Calculated properties

compound, system, theory, remark, result
cadmium(II) telluride (CdTe), O_Te defect, DD-RSH-CAM, "spin-orbit coupling matters here, and is left out; a charge may not be stable", (-1/0) level relative to the valence band maximum 1.96 eV; (-1/0) level's depth below the conduction band minimum 0.01 eV
reactant complex of the gas-phase abstraction Ir(EtCp)(CO)2 + CH3 → Ir(cyclo[C(CH2CH2)CHCHCHCH])(CO)2 + CH4, doublet, PBE0-D3(BJ)//ωB97X-D3(BJ), not checked against measurements, H − H(separated reactants) at 298 K -6.4 kJ mol⁻¹